DFT results

formula  space group  system  method  remark  result
HfO2  Pca21  Si on Hf's site next to Si on Hf's site, charge -2, C1 symmetry, atom: the defect's Si with the shorter distance to its nearest O, with 3 O, 1 Si and 1 Hf as neighbours  r2SCAN  -  maximum eigenvalue of the atom's 3×3 on-site Hessian block (all other atoms frozen) 49.8 eV/Å²; intermediate principal value of the onsite force-constant tensor Φii (all other atoms clamped) 35.3 eV/Å²; smallest eigenvalue of the on-site force-constant matrix with all other atoms held fixed 18.1 eV/Å²
zinc-blende Si₀.₅Ge₀.₅  F-43m  defect pair of a P atom occupying a Ge lattice site and a Sb atom occupying a Si lattice site, an ordered alloy, charge 0, C3v symmetry, atom: the defect's P, with 3 Si as neighbours  r2SCAN  -  maximum eigenvalue of the atom's 3×3 on-site Hessian block (all other atoms frozen) 15.4 eV/Å²; intermediate principal value of the onsite force-constant tensor Φii (all other atoms clamped) 15.4 eV/Å²; smallest eigenvalue of the on-site force-constant matrix with all other atoms held fixed 2.07 eV/Å²
α-Al₂O₃  -  defect pair of a C atom occupying an Al lattice site and an Y atom occupying an Al lattice site, charge +2, C1 symmetry, atom: the defect's C, with 3 O as neighbours  r2SCAN  -  maximum eigenvalue of the atom's 3×3 on-site Hessian block (all other atoms frozen) 69.9 eV/Å²; intermediate principal value of the onsite force-constant tensor Φii (all other atoms clamped) 67.2 eV/Å²; smallest eigenvalue of the on-site force-constant matrix with all other atoms held fixed 23.3 eV/Å²
zinc-blende InP  F-43m  C on P's site next to Si on In's site, charge 0, C3v symmetry, atom: the defect's Si, with 1 C and 3 P as neighbours  r2SCAN  further local modes may be missing  maximum eigenvalue of the atom's 3×3 on-site Hessian block (all other atoms frozen) 15.9 eV/Å²; intermediate principal value of the onsite force-constant tensor Φii (all other atoms clamped) 10.4 eV/Å²; smallest eigenvalue of the on-site force-constant matrix with all other atoms held fixed 10.4 eV/Å²
hexagonal GaN  -  defect pair of a B atom occupying a Ga lattice site and the N self-interstitial, charge 0, Cs symmetry, atom: the defect's B, with 4 N as neighbours  r2SCAN  -  maximum eigenvalue of the atom's 3×3 on-site Hessian block (all other atoms frozen) 32.1 eV/Å²; intermediate principal value of the onsite force-constant tensor Φii (all other atoms clamped) 16.4 eV/Å²; smallest eigenvalue of the on-site force-constant matrix with all other atoms held fixed 14.9 eV/Å²
zinc-blende GaSb  -  defect pair of a Sb monovacancy and H in an interstitial position, charge 0, Cs symmetry, atom: the defect's H, with 1 Ga as neighbours  r2SCAN  -  maximum eigenvalue of the atom's 3×3 on-site Hessian block (all other atoms frozen) 12.2 eV/Å²; intermediate principal value of the onsite force-constant tensor Φii (all other atoms clamped) 0.85 eV/Å²; smallest eigenvalue of the on-site force-constant matrix with all other atoms held fixed 0.83 eV/Å²; decrease in harmonic zero-point energy on replacing hydrogen with deuterium 50 meV
ZrSiO₄  I4₁/amd  defect pair of H in an interstitial position and H in an interstitial position, charge 0, C2 symmetry, atom: one of the defect's two H, with 1 H and 1 Zr as neighbours  r2SCAN  -  maximum eigenvalue of the atom's 3×3 on-site Hessian block (all other atoms frozen) 37.3 eV/Å²; intermediate principal value of the onsite force-constant tensor Φii (all other atoms clamped) 3.69 eV/Å²; smallest eigenvalue of the on-site force-constant matrix with all other atoms held fixed 2.31 eV/Å²; decrease in harmonic zero-point energy on replacing hydrogen with deuterium 74 meV
zinc-blende GaAs  F-43m  N on As's site next to O on As's site, charge +1, Cs symmetry, atom: the defect's N, with 4 Ga as neighbours  r2SCAN  -  maximum eigenvalue of the atom's 3×3 on-site Hessian block (all other atoms frozen) 13.2 eV/Å²; intermediate principal value of the onsite force-constant tensor Φii (all other atoms clamped) 9.24 eV/Å²; smallest eigenvalue of the on-site force-constant matrix with all other atoms held fixed 8.04 eV/Å²
cubic Y2O3  Ia-3  Ge on Y's site next to interstitial H, charge +2, C1 symmetry, atom: the defect's H, with 1 O and 3 Y as neighbours  r2SCAN  -  maximum eigenvalue of the atom's 3×3 on-site Hessian block (all other atoms frozen) 38.2 eV/Å²; intermediate principal value of the onsite force-constant tensor Φii (all other atoms clamped) 3.22 eV/Å²; smallest eigenvalue of the on-site force-constant matrix with all other atoms held fixed 2.81 eV/Å²; decrease in harmonic zero-point energy on replacing hydrogen with deuterium 89 meV
rhombohedral LaAlO₃  -  Si atom occupying an Al lattice site, charge +1, S6 symmetry, atom: the defect's Si, with 6 O as neighbours  r2SCAN  -  maximum eigenvalue of the atom's 3×3 on-site Hessian block (all other atoms frozen) 24.5 eV/Å²; intermediate principal value of the onsite force-constant tensor Φii (all other atoms clamped) 24.4 eV/Å²; smallest eigenvalue of the on-site force-constant matrix with all other atoms held fixed 24.2 eV/Å²
tetragonal SnO  -  defect pair of a F atom occupying an O lattice site and a N atom occupying an O lattice site, charge 0, C2 symmetry, atom: the defect's N, with 4 Sn as neighbours  r2SCAN  -  maximum eigenvalue of the atom's 3×3 on-site Hessian block (all other atoms frozen) 14.9 eV/Å²; intermediate principal value of the onsite force-constant tensor Φii (all other atoms clamped) 12.5 eV/Å²; smallest eigenvalue of the on-site force-constant matrix with all other atoms held fixed 10.1 eV/Å²
beta-Ga₂O₃  -  defect pair of a Li atom occupying a Ga lattice site and a N atom occupying an O lattice site, charge +3, at a 4-fold site of Ga and a 3-fold site of O, C1 symmetry, atom: the defect's Li, with 4 O, 1 N and 2 Ga as neighbours  r2SCAN  -  maximum eigenvalue of the atom's 3×3 on-site Hessian block (all other atoms frozen) 11.8 eV/Å²; intermediate principal value of the onsite force-constant tensor Φii (all other atoms clamped) 8.10 eV/Å²; smallest eigenvalue of the on-site force-constant matrix with all other atoms held fixed 3.12 eV/Å²
2H-WS₂  -  defect pair of a Nb atom occupying a W lattice site and H in an interstitial position, 2H polytype, at the measured lattice, charge 0, C2v symmetry, atom: the defect's H, with 2 W and 1 Nb as neighbours  r2SCAN  -  maximum eigenvalue of the atom's 3×3 on-site Hessian block (all other atoms frozen) 9.65 eV/Å²; intermediate principal value of the onsite force-constant tensor Φii (all other atoms clamped) 9.35 eV/Å²; smallest eigenvalue of the on-site force-constant matrix with all other atoms held fixed 2.07 eV/Å²; decrease in harmonic zero-point energy on replacing hydrogen with deuterium 71 meV
hexagonal La2O3  P-3m1  N on O's site next to Sr on La's site, charge +3, at a 4-fold site of O, C1 but nearly Cs symmetry, atom: the defect's N, with 2 O, 1 Sr and 3 La as neighbours  r2SCAN  -  maximum eigenvalue of the atom's 3×3 on-site Hessian block (all other atoms frozen) 38.4 eV/Å²; intermediate principal value of the onsite force-constant tensor Φii (all other atoms clamped) 26.2 eV/Å²; smallest eigenvalue of the on-site force-constant matrix with all other atoms held fixed 2.79 eV/Å²
4H-SiC  -  defect pair of a Sc atom occupying a Si lattice site and a Si-on-C antisite, 4H polytype, charge +4, Cs symmetry, atom: the defect's Si, with 4 C, 1 Sc and 3 Si as neighbours  r2SCAN  further local modes may be missing  maximum eigenvalue of the atom's 3×3 on-site Hessian block (all other atoms frozen) 33.9 eV/Å²; intermediate principal value of the onsite force-constant tensor Φii (all other atoms clamped) 29.8 eV/Å²; smallest eigenvalue of the on-site force-constant matrix with all other atoms held fixed 23.2 eV/Å²
m-ZrO₂  -  defect pair of a Ge atom occupying a Zr lattice site and a N atom occupying an O lattice site, charge +4, at a 3-fold site of O, C1 symmetry, atom: the defect's N, with 2 O, 1 Ge and 1 Zr as neighbours  r2SCAN  -  maximum eigenvalue of the atom's 3×3 on-site Hessian block (all other atoms frozen) 53.0 eV/Å²; intermediate principal value of the onsite force-constant tensor Φii (all other atoms clamped) 37.6 eV/Å²; smallest eigenvalue of the on-site force-constant matrix with all other atoms held fixed 10.9 eV/Å²
MgO  Fm-3m  interstitial O, charge -2, Td symmetry, atom: the defect's O, with 4 Mg as neighbours  r2SCAN  -  maximum eigenvalue of the atom's 3×3 on-site Hessian block (all other atoms frozen) 27.8 eV/Å²; intermediate principal value of the onsite force-constant tensor Φii (all other atoms clamped) 27.7 eV/Å²; smallest eigenvalue of the on-site force-constant matrix with all other atoms held fixed 27.4 eV/Å²
cubic diamond (C)  -  defect pair of a substitutional Ge impurity and the C self-interstitial, charge +1, C1 but nearly Cs symmetry, atom: the defect's C, with 3 C as neighbours  r2SCAN  -  maximum eigenvalue of the atom's 3×3 on-site Hessian block (all other atoms frozen) 93.6 eV/Å²; intermediate principal value of the onsite force-constant tensor Φii (all other atoms clamped) 71.5 eV/Å²; smallest eigenvalue of the on-site force-constant matrix with all other atoms held fixed 24.4 eV/Å²
α-quartz GeO2  P3121  Si on Ge's site, charge 0, C2 symmetry, atom: the defect's Si, with 4 O as neighbours  r2SCAN  -  maximum eigenvalue of the atom's 3×3 on-site Hessian block (all other atoms frozen) 48.6 eV/Å²; intermediate principal value of the onsite force-constant tensor Φii (all other atoms clamped) 44.1 eV/Å²; smallest eigenvalue of the on-site force-constant matrix with all other atoms held fixed 42.7 eV/Å²
zincite (ZnO)  -  P atom occupying an O lattice site, charge 0, Cs symmetry, atom: the defect's P, with 4 Zn as neighbours  r2SCAN  may depend on the cell's size and k-points  maximum eigenvalue of the atom's 3×3 on-site Hessian block (all other atoms frozen) 12.5 eV/Å²; intermediate principal value of the onsite force-constant tensor Φii (all other atoms clamped) 12.1 eV/Å²; smallest eigenvalue of the on-site force-constant matrix with all other atoms held fixed 11.5 eV/Å²
ZnTe  F-43m  Al on Zn's site next to Al on Zn's site, charge 0, Cs symmetry, atom: one of the defect's two Al, with 1 Al and 4 Te as neighbours  r2SCAN  -  maximum eigenvalue of the atom's 3×3 on-site Hessian block (all other atoms frozen) 8.51 eV/Å²; intermediate principal value of the onsite force-constant tensor Φii (all other atoms clamped) 8.39 eV/Å²; smallest eigenvalue of the on-site force-constant matrix with all other atoms held fixed 4.11 eV/Å²
Ge-I  -  defect pair of a substitutional S impurity and H in an interstitial position, at the measured lattice, charge +1, C3v symmetry, atom: the defect's S, with 1 H and 3 Ge as neighbours  r2SCAN  the cell may be too small  maximum eigenvalue of the atom's 3×3 on-site Hessian block (all other atoms frozen) 8.73 eV/Å²; intermediate principal value of the onsite force-constant tensor Φii (all other atoms clamped) 8.73 eV/Å²; smallest eigenvalue of the on-site force-constant matrix with all other atoms held fixed 3.02 eV/Å²
cubic ZnSe  -  defect pair of an Al atom occupying a Zn lattice site and a Li atom occupying a Zn lattice site, charge 0, Cs symmetry, atom: the defect's Li, with 4 Se as neighbours  r2SCAN  -  maximum eigenvalue of the atom's 3×3 on-site Hessian block (all other atoms frozen) 3.78 eV/Å²; intermediate principal value of the onsite force-constant tensor Φii (all other atoms clamped) 3.72 eV/Å²; smallest eigenvalue of the on-site force-constant matrix with all other atoms held fixed 3.18 eV/Å²